Simulation summary

ReSSe (space group R3m, No. 160)
functional: PW91
remark: doubtful: it includes the strain energy of another functional's geometry
heat of formation: -0.18 eV/atom

CaTa<sub>2</sub>O<sub>6</sub> (space group P4<sub>2</sub>/mnm, No. 136)
functional: r2SCAN
remark: doubtful: it includes the strain energy of another functional's geometry
heat of formation: -3.24 eV/atom

Ti<sub>2</sub>S<sub>2</sub>SeTe (space group P3m1, No. 156)
functional: r2SCAN
remark: doubtful: it includes the strain energy of another functional's geometry
heat of formation: -1.11 eV/atom

HfNbO4 (space group C2/m)
functional: r2SCAN
heat of formation: -3.28 eV/atom

MoNiSi<sub>2</sub> (space group P4/mmm, No. 123)
functional: MACE-MPA-0 (machine-learned potential)
heat of formation: -0.32 eV/atom

RuNiSi<sub>4</sub> (space group R-3m, No. 166)
functional: vdW-DF-cx
remark: doubtful: it includes the strain energy of another functional's geometry
heat of formation: -0.35 eV/atom

W<sub>2</sub>GeSi<sub>3</sub> (space group P2/m, No. 10)
functional: SCAN
remark: doubtful: it includes the strain energy of another functional's geometry
heat of formation: -0.18 eV/atom

HfVO4 (space group R-3m)
functional: PBE
remark: doubtful: it includes the strain energy of another functional's geometry
heat of formation: -2.62 eV/atom

ScCrB<sub>2</sub> (space group P6<sub>3</sub>/mmc, No. 194)
functional: PBE
heat of formation: -0.37 eV/atom

In3GaTeSe3 (space group Pm)
functional: PET-MAD-S 1.6+D3(BJ) (machine-learned potential)
heat of formation: -0.59 eV/atom

PbSe (space group I4/mmm)
functional: LDA
heat of formation: -0.52 eV/atom
experimental value: PbSe (Fm-3m): formation enthalpy -102.9 kJ/mol (298 K)

EuCuP (space group P6<sub>3</sub>/mmc, No. 194)
functional: LDA
heat of formation: -1.01 eV/atom

B2 ZrZn
functional: PBEsol
heat of formation: -0.30 eV/atom

cubic ScPb2TaO6 (space group Fm-3m)
functional: r2SCAN
remark: doubtful: it includes the strain energy of another functional's geometry
heat of formation: -2.63 eV/atom

NaSb (space group Fm-3m, No. 225)
functional: PBEsol
heat of formation: 0.27 eV/atom
experimental value: NaSb (P21/c): formation enthalpy -66.2 kJ/mol

LuY (space group P-6m2, No. 187)
functional: PBEsol
heat of formation: 0.01 eV/atom

HoNiAl<sub>4</sub> (space group Cmcm, No. 63)
functional: PBE
heat of formation: -0.55 eV/atom

Ge5OSe4 (space group I4/mmm)
functional: SevenNet-l3i5 (machine-learned potential)
heat of formation: -0.21 eV/atom

Li<sub>4</sub>Sb<sub>3</sub>Br<sub>3</sub> (space group Cm, No. 8)
functional: PBEsol
heat of formation: -0.84 eV/atom

TaBGe<sub>2</sub> (space group P3m1, No. 156)
functional: r2SCAN
heat of formation: 0.28 eV/atom

Y<sub>2</sub>Au<sub>2</sub>MgSn (space group P3m1, No. 156)
functional: PBEsol
remark: doubtful: it includes the strain energy of another functional's geometry
heat of formation: -0.70 eV/atom

In<sub>2</sub>GaAlAs<sub>4</sub> (space group R3m, No. 160)
functional: r2SCAN
remark: doubtful: it includes the strain energy of another functional's geometry
heat of formation: -0.44 eV/atom

Pb<sub>2</sub>SiC (space group P-6m2, No. 187)
functional: rev-vdW-DF2
heat of formation: 2.08 eV/atom

Sr2CuTeO6 (strontium copper tellurate) (space group I4/m, no. 87)
functional: LDA
remark: doubtful: it includes the strain energy of another functional's geometry
heat of formation: -2.19 eV/atom